Computed values

| compound | space group | theory | absorption of a small sphere in water (400 to 700 nm) [μm²/μm³] | absorption of a small sphere in water (700 to 1350 nm) [μm²/μm³] |
|---|---|---|---|---|
| Al₂Pd₇Zr | No. 139 | r²SCAN | 12 | 3.1 |
| Mg₂Sr | No. 227 | r²SCAN | 36 | 3.0 |
| Ag₂Ga₂Sr | No. 139 | r²SCAN | 26 | 3.0 |
| GeLa₅Te₄ | No. 87 | r2SCAN+rVV10 | 15 | 16 |
| MoScW | No. 74 | r²SCAN | 11 | 4.4 |
| Sb₅Sc₆Se | No. 12 | r²SCAN | 13 | 5.3 |
| BSnY₃ | No. 221 | r²SCAN | 12 | 5.1 |
| In7GaSn4 | C2/m | r²SCAN | 6.6 | 1.5 |